Simulation summary

[r²SCAN] antipolar orthorhombic Pbca Hf₀.₅Zr₀.₅O₂ with a lead cation fraction of 9.38% and a compensating oxygen-vacancy concentration of 4.69% of O sites, fully relaxed Zr₁₅Hf₁₄Pb₃O₆₁ supercell, one special quasi-random structure (remark: not checked against measurements): energy relative to the polar orthorhombic Pca2_1 phase = -6.7 meV per formula unit
[r²SCAN] copper (Fm3̄m, No. 225), Mo_Cu-C_i pair, 108 atoms in the defect-free supercell (remark: not checked against measurements): binding energy E_b in the most energetically favorable arrangement identified (positive values indicate attraction) = 1.282 eV
[r²SCAN] a-Mo₃₆Si₁₈N₄₆, spin-degenerate calculation (remark: a learned potential made the glass): mean Mo Bader charge = 1.12 e, mean N Bader charge = -1.84 e, mean Si Bader charge = 2.54 e
[LAK on r2SCAN geometries] substitutional Ge_(1−x)Ga_x (Fd-3m, x = 3.12%, [Ga] = 1.4×10²¹ cm⁻³), periodic arrangement of neutral dopant atoms, undoped bulk r2SCAN cell dimensions, without spin-orbit coupling, E_CBM evaluated at L (remark: not checked against measurements): impurity scattering potential for holes (rms matrix element times cell volume) at q = 0.78 Å⁻¹ and 0.40 eV from the valence band edge = 77 eV Å³
[DD-PBE0] interstitial H in amorphous In-Zn-O with an In/Zn atomic ratio of 1/2, mean value over the sites (remark: a learned potential made the glass; leaves out levels buried in the valence band, so may be too shallow; some of its traps are shallow in r2SCAN, and may ionise in a larger cell): filled Kohn-Sham level of H relative to the conduction band minimum, charge -1 = -2.25 eV
[RPBE] W at the Rh(111)/TiN(111) coincidence interface with Ti-terminated TiN, Γ = 1/1.00 atoms/nm², 16:13 interface supercell, twisted by 13.9°, TiN lattice strained -0.4% and -0.4% (remark: not checked against measurements; an idealized interface, with no sites tried inside the TiN): solute binding energy at the most stable site relative to a substitutional site in bulk Rh, negative if bound = 0.21 eV
[ωB97M-V//ωB97X-D3(BJ)] the gas-phase reaction CH3CH2SH + Si(OH)(OSiH3)3 → H2O + Si(OSiH3)3(SCH2CH3), second reactant: a molecular model of a lone silanol; surface modeled: silica (remark: not checked against measurements): molar reaction enthalpy Δ_rH at T = 298 K = 53.1 kJ/mol, ΔG of reaction at 100 °C and 1 bar = 71.4 kJ/mol, ΔG of reaction at 200 °C and 1 bar = 76.8 kJ/mol, ΔG of reaction at 300 °C and 1 bar = 82.3 kJ/mol, ΔG of reaction at 400 °C and 1 bar = 87.9 kJ/mol
[r2SCAN+rVV10] Si(100)-(2×1):F with one F per dimer atom, etch step F2(g) → F (on a further Si) + F (on the site's neighbour Si and a further Si), with the surface's Si-Si parted (the first reaction of F2 near the C-Si back bond of (*Si)2CF2; once the site has reacted with 1 F2; C in place of the reacting Si atom), 1.18 nm² surface cell (remark: its k-points omit Γ, so the gap may be too wide): E_HOMO − E_vac of the slab before reaction = -6.80 eV, energy of the lowest unoccupied state of the initial slab, referenced to vacuum = -5.35 eV
[r2SCAN+rVV10] free-standing wz-GaN(0001) (bulk space group P6_3mc, thickness of 3 cation layers), OH⁻/H⁺ adsorbed on the positive/negative polar surface, 3 of each per 2×2 supercell of area 35 Å² (remark: not checked against measurements): cation sublattice layer spacing L1–L2 (L1 at the positive face of the polarization P) = 2.590 Å, cation sublattice layer spacing L2–L3 (L1 at the positive face of the polarization P) = 2.600 Å
[PBEsol on r2SCAN+rVV10 geometries] anatase polymorph of TiO₂ doped substitutionally with 1 B (for Ti) and interstitially with 1 H per 8 formula units, stress-free P1 structure, lowest-energy arrangement identified, parent anatase axes, a ≤ b (remark: not checked against measurements): mean Born dynamical charge of titanium in the a direction = 5.97 e, average Ti Born charge Z* parallel to b = 6.38 e, mean Z*_cc(Ti) = 5.24 e, mean Born dynamical charge of boron in the a direction = 2.92 e, average B Born charge Z* parallel to b = 2.07 e, mean Z*_cc(B) = 3.23 e
[ωB97M-V//ωB97X-D3(BJ)] the gas-phase silylation Ti(N(CH3)2)3Cp + SiH4 → Ti(N(CH3)2)3(SiH3) + CpH: Eckart tunneling coefficient of the highest-lying transition state at 100 °C = 1.8, Eckart tunneling coefficient of the highest-lying transition state at 200 °C = 1.4, Eckart tunneling coefficient of the highest-lying transition state at 300 °C = 1.3, Eckart tunneling coefficient of the highest-lying transition state at 400 °C = 1.2
[LAK on r2SCAN geometries] amorphous Ga-Zn oxide (Ga:Zn = 1:2), O atom (bonded to 2 Ga and 2 Zn at 1.86 to 2.15 Å), defect-free, quenched sample 2 (remark: such values missed their lab check; a learned potential made the glass): ¹⁷O QCC (C_Q) = 3.33 MHz